Simulation summary

| Crystal | Symmetry | Case | Method | Remark | Result |
|---|---|---|---|---|---|
| Ba3W2O9 | R-3m | - | r²SCAN | - | calculated widest gap near the Fermi level 3.162 eV; calculated gap between filled and empty levels 3.162 eV |
| La2AsTe | P4/mmm | (1 1 0) facet, 15.6 Å film | HSE03 | doubtful | density of states within about 0.2 eV of the Fermi level 0.365 states/eV per atom |
| InSbSe3 | Pnma | (1 0 0) facet, 5.0 Å film | HSE06 | - | electron affinity 4.64 eV |
| Mg2Ga | P-62m | (10-10) facet, 6.7 Å film | PBEsol | - | work function 3.96 eV |